Simulation summary

According to hybrid DFT (HSE06), Ba3Au2Zn2P4 [P-3m1] has a density of states within about 0.4 eV of the Fermi level of 0.104 states/eV per atom. At the hybrid DFT (HSE06) level, Sr3ScTi2O9 [P-3m1] shows a density of states within about 0.4 eV of the Fermi level of 0.335 states/eV per atom. According to hybrid DFT (HSE06), phosphorus at the sulfur position (PS) in CaAg2GaS4 [I-42m] (substitution level 1/16) has a density of states within about 0.4 eV of the Fermi level of 0.159 states/eV per atom. At the DFT (LDA) level, Ru5Si3 [Pbam] shows a density of states within about 0.4 eV of the Fermi level of 0.806 states/eV per atom. According to OFR2, the neutral nickel vacancy (VNi) (11-fold site) in LaPdNi4 [Cmmm] (supercell size: 36 atoms) has a density of states within about 0.4 eV of the Fermi level of 1.120 states/eV per atom, a spin polarisation near the Fermi level of -34.66 %, a net spin moment of the cell of 7.541 μB and a largest spin moment on one atom of 0.381 μB. At the DFT (LDA) level, antimony at the phosphorus position (SbP) (8-fold site) in NiZrP2 [P4/nmm] (substitution level 1/16) shows a density of states within about 0.4 eV of the Fermi level of 0.500 states/eV per atom. According to hybrid DFT (HSE06), platinum at the nickel position (PtNi) (14-fold site) in dinickel germanide [P63/mmc] (substitution level 1/24) has a density of states within about 0.4 eV of the Fermi level of 0.390 states/eV per atom. According to DFT (PBEsol), zinc at the indium position (ZnIn) in La4InTe3 [I4/mmm] (substitution level 1/4) has a density of states within about 0.4 eV of the Fermi level of 0.568 states/eV per atom.